Simulation summary

DFT-r2SCAN run on orthorhombic HfMgPt2Sb2 (Fdd2, no. 43), neutral hafnium-on-platinum antisite defect (Hf_Pt), supercell of 24 atoms finished: calculated gap between filled and empty levels = 0.000 eV
r²SCAN+SOC run on tetragonal ordered SrAg2In1.5Al0.5 (P-4m2, no. 115), neutral vacant indium site (Va_In) (4-fold site), supercell of 30 atoms finished: density of states within about 0.4 eV of the Fermi level = 0.487 states/eV per atom
DFT-HSE06 run on triclinic CoW (P-1, no. 2) finished: calculated band gap = 0.00 eV
DFT-r2SCAN run on tetragonal Ag5Pt4 (I4/mmm, no. 139), neutral platinum-on-silver antisite defect (Pt_Ag) (next to 6 Ag and 6 Pt), supercell of 27 atoms finished: density of states within about 0.4 eV of the Fermi level = 0.690 states/eV per atom